DFT results

Formula	Space group	System	Theory	Remark	Result
La$_2$YB$_3$N$_6$	P$\bar{1}$, triclinic	-	r²SCAN+rVV10	-	formation energy -1.64 eV atom⁻¹
BiGaO$_3$	Pnma, orthorhombic	-	r2SCAN meta-GGA	-	net magnetic moment μ 0.00 μB per atom
Tb$_2$Tc$_2$O$_7$	Fd$\bar{3}$m, cubic	-	r2SCAN meta-GGA	not an altermagnet, but too close in energy to one to be ranked	transport spin polarization for the optimal current direction 0.00 %; maximum altermagnetic splitting ΔE$_{max}$ 0.00 eV; average altermagnetic (AM) splitting of opposite-spin bands 0.000 eV
NaMg$_4$	I4/mmm, tetragonal	-	r2SCAN meta-GGA	-	computed electronic band gap 0.00 eV
MnFe$_6$In$_3$GaTiO$_{18}$	P3, trigonal	-	r²SCAN+U	-	shear modulus of elasticity 79 GPa; elastic modulus (E) 208 GPa
VCoP$_2$	P$\bar{3}$m1, trigonal	non-spin-polarized	r2SCAN meta-GGA	-	ρ$_{calc}$ 5.67 g/cm^3; E$_{coh}$ 4.71 eV atom⁻¹; DOS at the Fermi level 0.60 per eV per atom
BeCN2	P63cm	-	r2SCAN meta-GGA	-	net magnetic moment μ 0.00 μB per atom
ScGeNbO$_6$	Pbca, orthorhombic	-	r2SCAN meta-GGA	-	net magnetic moment μ 0.00 μB per atom